Au1 C1 K1 O3 [Cmmm] by HSE06+D3 => calculated smallest valence-to-conduction band separation at the same k-point 1.69 eV, volumetric mass density 5.59 g/cm3, energy above the lowest-energy combination of other phases 47 meV/atom
Cs1 Se3 Ta1 [P63mc] by HSEsol => calculated smallest valence-to-conduction band separation at the same k-point 0.56 eV, volumetric mass density 6.09 g/cm3, energy above the lowest-energy combination of other phases 7 meV/atom
H2 N2 Zn2 [C2] by r²SCAN => calculated smallest valence-to-conduction band separation at the same k-point 0.49 eV
K2LiYBi2 [Ibam] by HSE => calculated smallest valence-to-conduction band separation at the same k-point 1.33 eV
serrabrancaite (MnPO4·H2O) by r²SCAN => calculated smallest valence-to-conduction band separation at the same k-point 1.84 eV
Na1 O4 Re1 [I41/amd] by HSE => calculated smallest valence-to-conduction band separation at the same k-point 5.80 eV, calculated band-gap energy (incl. SOC) 5.79 eV, volumetric mass density 4.72 g/cm3, energy above the lowest-energy combination of other phases 9 meV/atom; vs experimental value: Na1 O4 Re1 (I41/a): density 5.24 g/cm³
Ag1 Ir1 O8 S2 [C2/m] by HSE => calculated smallest valence-to-conduction band separation at the same k-point 3.64 eV
SrI2 [I41/amd] by HSE => calculated smallest valence-to-conduction band separation at the same k-point 5.00 eV
Ag2 Br4 Te1 [P-1] by HSE => calculated smallest valence-to-conduction band separation at the same k-point 1.51 eV
(CH4O)(Cl2) [P21] by r²SCAN => calculated smallest valence-to-conduction band separation at the same k-point 3.26 eV
AgCO3 [C2/m] by HSE => calculated smallest valence-to-conduction band separation at the same k-point 0.64 eV
fluorite-type UN2 by GGA-PBE => calculated smallest valence-to-conduction band separation at the same k-point 0.91 eV